Computed values

PbTh2N2 in I4/mmm was studied in DFT (r2SCAN), where its λ$_{dip}$ (reflectance) equals 640 nm and its dip reflectivity R$_{dip}$ equals 16 %.
Cu$_3$Zr$_3$O in Fd$\bar{3}$m was studied in DFT (r2SCAN), where its λ$_{dip}$ (reflectance) equals 400 nm and its dip reflectivity R$_{dip}$ equals 41 %.
Within DFT (r2SCAN), Al$_5$Ru$_6$Nb in Immm is found to have a λ$_{dip}$ (reflectance) of 630 nm and a dip reflectivity R$_{dip}$ of 36 %.
Within DFT (r2SCAN), NiLaSb in P6$_3$mc is found to have a λ$_{dip}$ (reflectance) of 470 nm and a dip reflectivity R$_{dip}$ of 33 %.
Sn$_2$RhY in Cmcm was studied in DFT (r2SCAN), where its λ$_{dip}$ (reflectance) equals 440 nm and its dip reflectivity R$_{dip}$ equals 43 %.
Bi$_2$Gd$_2$Cs$_2$S in I4/mmm was studied in r2SCAN+rVV10, where its λ$_{dip}$ (reflectance) equals 400 nm and its dip reflectivity R$_{dip}$ equals 30 %.
Within DFT (r2SCAN), Al$_4$Pd$_2$IrLa in R$\bar{3}$m is found to have a λ$_{dip}$ (reflectance) of 600 nm and a dip reflectivity R$_{dip}$ of 48 %.
CuHf$_2$As$_3$ in P$\bar{4}$m2 was studied in DFT (r2SCAN), where its λ$_{dip}$ (reflectance) equals 410 nm and its dip reflectivity R$_{dip}$ equals 36 %.
Hf2NiPd3 in P4mm was studied in DFT (r2SCAN), where its λ$_{dip}$ (reflectance) equals 500 nm and its dip reflectivity R$_{dip}$ equals 37 %.
Within DFT (r2SCAN), RhCoCaSi$_2$ in I$\bar{4}$m2 is found to have a λ$_{dip}$ (reflectance) of 440 nm and a dip reflectivity R$_{dip}$ of 41 %.
Y$_6$Sb$_2$Te$_3$S in C2/m was studied in r2SCAN+rVV10, where its λ$_{dip}$ (reflectance) equals 630 nm and its dip reflectivity R$_{dip}$ equals 25 %.
Within DFT (r2SCAN), YZn4 in Cmcm is found to have a λ$_{dip}$ (reflectance) of 520 nm and a dip reflectivity R$_{dip}$ of 41 %.
Within DFT (r2SCAN), Ru$_4$NiY$_5$ in P4/mmm is found to have a λ$_{dip}$ (reflectance) of 400 nm and a dip reflectivity R$_{dip}$ of 37 %.
Ru$_2$HfY in P4/mmm was studied in DFT (r2SCAN), where its λ$_{dip}$ (reflectance) equals 430 nm and its dip reflectivity R$_{dip}$ equals 40 %.
La3SnSb2 in Immm was studied in r2SCAN+rVV10, where its λ$_{dip}$ (reflectance) equals 540 nm and its dip reflectivity R$_{dip}$ equals 32 %.
SrY3Al8 in R3m was studied in DFT (r2SCAN), where its λ$_{dip}$ (reflectance) equals 400 nm and its dip reflectivity R$_{dip}$ equals 50 %.
Within DFT (r2SCAN), Ga$_3$FeSr in Pm$\bar{3}$m is found to have a λ$_{dip}$ (reflectance) of 720 nm and a dip reflectivity R$_{dip}$ of 50 %.
Within DFT (r2SCAN), IrWVTi in F$\bar{4}$3m is found to have a λ$_{dip}$ (reflectance) of 560 nm and a dip reflectivity R$_{dip}$ of 60 %.
PtPd$_2$Mo in I4/mmm was studied in DFT (r2SCAN), where its λ$_{dip}$ (reflectance) equals 740 nm and its dip reflectivity R$_{dip}$ equals 64 %.
RbAuTe in P63/mmc was studied in r2SCAN+rVV10, where its λ$_{dip}$ (reflectance) equals 660 nm and its dip reflectivity R$_{dip}$ equals 22 %.
CaY2Te3 in P-3m1 was studied in r2SCAN+rVV10, where its λ$_{dip}$ (reflectance) equals 510 nm and its dip reflectivity R$_{dip}$ equals 9 %.
Within r2SCAN+rVV10, InTeS in Cmcm is found to have a λ$_{dip}$ (reflectance) of 710 nm and a dip reflectivity R$_{dip}$ of 27 %.
Within DFT (r2SCAN), ordered VW$_{0.2}$Mo$_{0.8}$ in P4/mmm is found to have a λ$_{dip}$ (reflectance) of 420 nm and a dip reflectivity R$_{dip}$ of 54 %.
RhLaCN in P4/nmm was studied in DFT (r2SCAN), where its λ$_{dip}$ (reflectance) equals 620 nm and its dip reflectivity R$_{dip}$ equals 32 %.